Ti3Ir2Si3 (Cmcm), Ti_{Si}^0 (next to 2 Ir and 7 Ti), 48-atom cell, from the pure elements by r²SCAN+SOC (remark: doubtful: it includes the strain energy of another functional's geometry) -> ΔEf 2.03 eV
Ti5AuIn4 (P4/mmm), H_{i}^0, 40-atom cell, from the pure elements by PBEsol -> ΔEf -0.06 eV